Simulation summary

Q: What does r2SCAN+rVV10 give for Cs2HgO2(110) (I4/mmm) deposited on Bi2GeO5(100) (Cmc2_1)?
A: The ideal work of separation is 0.85 J m⁻², the shortest interfacial contact distance is 2.19 angstrom and the interface dipole potential step ΔV is -2.28 eV.

Task: estimate the a dielectric-dependent hybrid + SOC result for the β-(AlxGa1−x)2O3 (x = 0.25)–β-(AlxGa1−x)2O3 (x = 0.625) heterointerface on β-Al0.25Ga1.75O3(010).
Answer: conduction-band edge of β-Al1.25Ga0.75O3 above that of β-Al0.5Ga1.5O3 0.810 eV, calculated energy gap of β-Al0.5Ga1.5O3 5.513 eV and calculated energy gap of β-Al1.25Ga0.75O3 6.448 eV

Q: What does r2SCAN+rVV10 give for LaSF(001) (P4/nmm) deposited on GaN(100) (F-43m)?
A: The ideal work of separation is 2.05 J m⁻², the shortest interfacial contact distance is 1.69 angstrom and the interface dipole potential step ΔV is -2.34 eV.

Q: What does r2SCAN+rVV10 give for P4/mbm RbAlF4(100) on P4bm Ba2TiSi2O8(110)?
A: The ideal work of separation is 0.77 J m⁻², the shortest interfacial contact distance is 1.81 angstrom and the interface dipole potential step ΔV is -0.84 eV.